crystal & symmetry & system & method & remark & result \\
\hline
reaction Ir(cod)(Cp)* → Ir(cyclo[CCHCHCHCH])(cod)* + H* on Ir(211) precovered with 1.6 (Cp) per nm² & - & 1.82 nm² cell, cod: 1,5-cyclooctadiene & r2SCAN+rVV10//rev-vdW-DF2 & the same calculation in rev-vdW-DF2 missed its lab check on clean surfaces' barriers; the barrier may be far too high, as the path may not begin at the reactant's lowest pose; any barrier to entering the layer is left out & transition-state energy relative to the gas-phase reactant -2.84 eV \\
luzonite Ga$_{0.75}$Al$_{0.25}$As & P$\bar{4}$3m, No. 215 & Ag atom occupying a Ga lattice site (Ag$_\text{Ga}$), ordered compound, μ$_{i}$ set to the pure elements & HSE06 hybrid DFT & not checked against measurements & formation energy ΔE$_{f}$ with the Fermi level at the center of the bandgap 2.33 eV; equilibrium charge state for a mid-gap Fermi level -2 e; formation energy in the 0 charge state with the Fermi level at the valence band maximum 2.88 eV; formation energy in the -1 charge state with the Fermi level at the valence band maximum 3.25 eV; formation energy in the -2 charge state with the Fermi level at the valence band maximum 4.00 eV \\
an In vacancy near the interface of Al2O3 on As-terminated In0.5Ga0.5As(001) & - & 8.4 Å into the In0.5Ga0.5As from interface 2, the lower As-terminated (001) face of In0.5Ga0.5As against Al2O3, at a site bonded to 4 As & HSE06 hybrid DFT & one site in one model; one charge is only metastable; this method missed its lab check & thermodynamic charge transition level ε(-2/-3) referenced to the In$_{0.5}$Ga$_{0.5}$As valence band maximum 0.60 eV; E$_{C}$ − E$_{t}$ (-2/-3, In$_{0.5}$Ga$_{0.5}$As) -0.08 eV; thermodynamic transition level ε(-2/-3) relative to the valence band maximum of amorphous Al$_{2}$O$_{3}$ 4.18 eV; trap level (-2/-3) below E$_{C}$ of a-Al$_{2}$O$_{3}$ 1.25 eV \\
Sn diffusion along the coincidence interface of Cu(111) with Ta-terminated trigonal Ta2N(0001) & - & commensurate 13:9 interface supercell, rotated 13.9°, Ta$_{2}$N strained -1.2%/-1.2% & DFT (PBEsol) & the same calculation in r2SCAN missed its lab check; an idealized interface & Q = E$_{f}$ + E$_{m}$ along [$\bar{1}$01] (E$_{f}$ = 0 if no defect must form) 1.65 eV; Q = E$_{f}$ + E$_{m}$ along [1$\bar{2}$1] (E$_{f}$ = 0 if no defect must form) 1.65 eV; activation energy in the easiest direction minus the bulk value -0.12 eV; ΔQ + E$_{seg}$ for the direction of lowest activation energy, with ΔQ = Q$_{gb}$ − Q$_{bulk}$ -0.47 eV \\
clean Cu(111) surface & - & surface Cu atom (bonded to 9 Cu, and to 2 C of the adsorbate; 0.1 Å below the adsorbate-free surface's top heavy atom) beside the adsorbed product of the step C5H5* → C5H4* + H* (earlier: Cp is adsorbed alone), θ = 1.14 nm⁻² & PBEsol ΔSCF on r2SCAN+rVV10 geometries & its lab check passed, but had no case like this; the product may have lower forms & BE(Cu 2p3/2) relative to the Fermi edge with single-line experimental calibration 932.84 eV; XPS chemical shift of Cu 2p3/2 from the substrate component 0.03 eV \\
(101) surface of α-cristobalite SiO$_{2}$ with 4.9 Q³ silanols/nm² & - & band of the torsion of OH bonded to Si (one mode per cell) at the reacting site before the step Zn-O-H* + HfCl4 → Zn-O-HfCl3* + HCl (earlier: ZnMe2 binds at O-H and loses Me as CH4, then H2O replaces the grafted group's Me with OH, releasing CH4), supercell cross-section 1.6 nm² & DFT (PBEsol) & not checked against measurements & out-of-plane IR intensity per cell 33 km/mol \\
SnS-type monolayer PbGeTe$_{2}$ with Ge and Te in the upper half and Pb and Te in the lower half & - & polar distortion turned 90° onto the zigzag axis, polar-phase cell & DFT-LDA & not checked against measurements & E$_{tot}$ w.r.t. the polar form 24.93 meV per 4-atom cell \\
reaction Co(acac)2(g) + 2 SiH3N(CH3)2(g) → CoSi2(s) + 6/5 CH2CCCCH2(g) + 2 CH3NCH2(g) + 4 CO(g) + 43/5 H2(g) & - & acac: acetylacetonate & rev-vdW-DF2 & this method missed its lab check, putting depositions too far uphill & electronic energy of reaction 11.78 eV; Δ$_{r}$G at 200 °C, p$_{i}$ = 1 bar for every gas 1.49 eV; Δ$_{r}$G at 300 °C, p$_{i}$ = 1 bar for every gas -0.27 eV; Δ$_{r}$G at 400 °C, p$_{i}$ = 1 bar for every gas -2.04 eV \\
gaseous Zn(SiMe3)2 & - & name: bis(trimethylsilyl)zinc & binary-encounter-Bethe (BEB) theory on G0W0 levels//ωB97X-D3(BJ) & not checked against measurements & Maxwellian-averaged ionization rate coefficient at an electron temperature of 2 eV 1.3e-15 m³/s; Maxwellian-averaged ionization rate coefficient at an electron temperature of 3 eV 8.6e-15 m³/s; Maxwellian-averaged ionization rate coefficient at an electron temperature of 5 eV 4.9e-14 m³/s; Maxwellian-averaged ionization rate coefficient at an electron temperature of 10 eV 2.3e-13 m³/s \\
wurtzite aluminum nitride & P6$_{3}$mc, No. 186 & Pd atom occupying an Al lattice site (Pd$_\text{Al}$), charge -2, spin 1/2, about Cs symmetry, nucleus: Al with 4 N at 1.81 to 1.91 Å, 3.2 Å from the atom with the most spin & HSE06 hybrid DFT & the isotropic part lacks core polarization & ²⁷Al Fermi contact coupling A$_{iso}$ 2.79 MHz; ²⁷Al anisotropic hyperfine constant b (A∥ = a + 2b) 0.49 MHz \\
amorphous indium-zinc oxide (1:3 In:Zn) & - & interstitial H (charge -1; with two electrons trapped on metals) & r2SCAN meta-GGA & not checked against measurements; a learned potential made the glass; with the core hole its sign may differ; most sites may ionize in a larger cell; most sites include a lasting rearrangement of the glass; most sites are probably less stable than at charge +1 & O 1s initial-state core-level shift, 1σ across 29 sites, per-site mean over non-hydroxyl O within 4 Å of the defect, relative to the same atoms without the defect 0.09 eV \\
elementary step CHCCHCC* → CHCCCC* + H* at the Al/Ru-terminated (110) surface of RuAl & - & - & r2SCAN+rVV10//rev-vdW-DF2 & the same calculation in rev-vdW-DF2 missed its lab check; the slab's lower magnetic state isn't used & activation energy (E$_{a}$) relative to the adsorbed reactant state 1.49 eV \\
gas-phase dissociative electron attachment e⁻ + ZrF4(NCMe) → ZrF3(NCMe)⁻ + F & - & NCMe: acetonitrile & B2GP-PLYP-D3(BJ)//ωB97X-D3(BJ) & not checked against measurements & thermochemical reaction threshold ΔE(0 K) 4.25 eV \\
h-BN & P63/mmc & Al on B's site next to C on B's site, at the measured lattice, charge 0, spin 1/2, about C1 symmetry, nucleus: B with 3 N at 1.41 to 1.49 Å, 2.58 Å from the atom with the most spin & PBEsol on HSE06 geometries & - & isotropic ¹¹B hyperfine coupling constant 2.70 MHz; dipolar hyperfine coupling T of ¹¹B (A∥ = a$_{iso}$ + 2T) 2.96 MHz; ¹¹B quadrupolar coupling constant C$_{Q}$ 3.07 MHz; spin density integrated over the atom's Voronoi cell 0.046 electrons \\
F-43m ZnSe containing 6.9×10²⁰ cm⁻³ of I_Se defects (3.12% of Se sites) & - & neutral dopants in a periodic supercell, undoped r2SCAN lattice parameters, without SOC & LAK on r2SCAN geometries & the same calculation in HSE06 missed its lab check; the sampled k-points may miss some valleys & absorption-edge upshift ΔE (undoped host + jellium, same electron concentration n) 1.192 eV; electron optical effective mass (undoped host, same electron concentration, jellium background) 0.400 m0; unscreened free-carrier plasma energy of the undoped crystal with as many electrons and a uniform neutralising background 1.54 eV \\
wurtzite AlN(0001) film sandwiched between Ti-terminated TiN(111) electrodes under short-circuit conditions & - & 8 cation planes thick, rock-salt TiN strained to fit the film, abrupt single-domain model, with 1/3 N removed for each outermost cation at its top interface & PBEsol on r2SCAN+rVV10 geometries & not checked against measurements; sensitive to spin & ΔΦ$_{Bn}$ (mean of top and bottom interfaces, up minus down polarization) 0.19 eV \\